First-principles data

Compound  Case  Method  Remark  Result
amorphous Ga-Zn oxide (Ga:Zn = 5:1)  O atom (bonded to 2 Ga and 1 Zn; 3.95 Å from the defect) at interstitial H (charge -1; as H on metal; nearest metals Ga at 1.5 Å, Zn at 2.1 Å, Ga at 2.5 Å, Ga at 2.8 Å and Ga at 2.9 Å)  HSE06 on r2SCAN geometries  such values missed their lab check; a learned potential made the glass; usually not the lowest form at this charge  oxygen-17 quadrupolar coupling C_Q 5.88 MHz
amorphous multicomponent oxide with In, Ga and Zn cations in a mole ratio of 3:2:1  O atom (bonded to 1 In, 1 Ga and 2 Zn at 1.91 to 2.14 Å), no defects, quench #3  DFT-r2SCAN  such values missed their lab check; a learned potential made the glass  oxygen-17 quadrupolar coupling C_Q -1.68 MHz; asymmetry parameter η of the electric field gradient tensor 0.82